Computed values

formula  case  functional  minimum optical phonon frequency ω_min at the Γ point (imaginary modes negative) [cm⁻¹]
B20 cobalt monosilicide  (111) in-plane biaxial strain of +1%  PET-MAD-S 1.6 (machine-learned potential)  179.2